crystal, space group, case, theory, remark, result
hexafluoroacetylacetone (enol) adsorbed on bare Rh(111), -, 1.01 intact molecules per nm², r²SCAN+rVV10, -, "net QTAIM charge of the adsorbate -0.79 e; adsorbate-induced work-function shift, Δφ 0.16 eV"
o-hafnium(IV) oxide, No. 29, W interstitial (W_i), r²SCAN, -, Bader charge on W for defect charge state q = +6 3.05 e; Bader charge on W for defect charge state q = +5 2.71 e; Bader charge on W for defect charge state q = +4 2.34 e; Bader charge on W for defect charge state q = +3 1.96 e; Bader charge on W for defect charge state q = +2 1.56 e; Bader charge on W for defect charge state q = +1 1.25 e
"unsaturated bond on a Si atom bonded to three O atoms, close to the interface of SiO2 on Si0.5Ge0.5(001) strained to match Si", -, "3.6 Å into the amorphous SiO2 from interface 2, total charge 0, reaction: Si• + H2O → Si-OH + H", r²SCAN + harmonic transition-state theory, one path at one site in one model; an end point may not be fully relaxed; the path dips below its start; only H's modes are counted; no tunnelling; not checked against measurements, hydrogen-to-deuterium isotope effect on the forward reaction rate at 125 °C 8.8; hydrogen-to-deuterium isotope effect on the forward reaction rate at 400 °C 3.5
the aqueous cleavage of the Si-Si bond of Si(GeH3)(SiH3)(OH)-SiH3 (a cluster model of SiGe) by OH⁻, -, "3 further explicit waters, etchant at 1 mol/L, associative path", ωB97M-V/C-PCM//B3LYP-D4, this method missed its lab check, G(product complex) − G(separated reactants) at 25 °C -103.0 kJ/mol
cyclo[CH(Si)CHCHCHCH] adsorbate on tetragonal MoSi2(112) with Si termination, -, -, rev-vdW-DF2, this method missed its lab check, formation energy w.r.t. SiH4(g) + CH4(g) + H2(g) 4.81 eV
η2-CuAl, C2/m, -, TASK, not checked against measurements, "G/A (ballistic) across (111) 0.621 ×10¹⁵ S/m²; ballistic conductance per area, mean over all planes 0.601 ×10¹⁵ S/m²"
"loss of one O atom from adsorbed MoOI2 to the Mo(110) surface, leaving MoI2* and O*", -, -, r²SCAN+rVV10//rev-vdW-DF2, this method puts whole depositions too far uphill; a bond is so stretched that an adsorbate may be little more than its pieces, ΔE of reaction with adsorbates at infinite separation -0.52 eV
amorphous In-Ga-Zn oxide (In:Ga:Zn = 1:1:4), -, "Zn atom (bonded to 4 O at 1.93 to 2.25 Å), defect-free, quenched sample 2", HSE06 on r²SCAN geometries, such values missed their lab check; a learned potential made the glass, QCC C_Q for Zn-67 28.0 MHz
rutile GeO2, P42/mnm, "Y on Ge's site, charge -1, atom: Ge with 6 O at 1.82 to 1.94 Å, 2.9 Å from the defect", PBEsol ΔSCF on r²SCAN geometries, such values missed their lab check, Ge 2p BE shift vs. pristine crystal -0.52 eV
amorphous Al2O3 with 7.2 OH per nm², -, "reaction [C2H3O2]* + Mo(CO)6 → [C2H3O2]Mo(CO)5* + CO at a full inhibitor layer of acetic acid (bound by AcOH + OH* → C2H3O2* + H2O; 5.4 per nm²), 1.11 nm² cell, gas at 10 Pa", transition-state theory on rev-vdW-DF2//r²SCAN+rVV10, not checked against measurements; one patch of a glass that a learned potential made; the reference layer relaxed to a lower form; the slab has a lower form; with estimated vibrations, activation energy for reaction out of the adsorbed state from the Arrhenius equation at 250 °C 1.30 eV; log10 of the rate constant from the adsorbed state in s⁻¹ at 250 °C 0.5; log10 of the backward rate constant (s⁻¹) at 250 °C 6.8; decadic logarithm of the reaction probability per incident molecule at 250 °C -13.1
anatase titanium(IV) oxide, No. 141, substitutional B impurity at the Ti site (B_Ti), r²SCAN, this charge state isn't settled, "on-site magnetic moment of B in the +2 charge state, integrated over the PAW sphere 0.00 Bohr magnetons"
pristine W(110), -, "reaction aniline → NHPh* + H* (by N-H scission), slab cell with a surface area of 1.13 nm²", r²SCAN+rVV10, -, atoms-in-molecules (AIM) charge of the reacting N atom at the transition state -1.19 e; atoms-in-molecules (AIM) charge of the reacting H atom at the transition state 0.02 e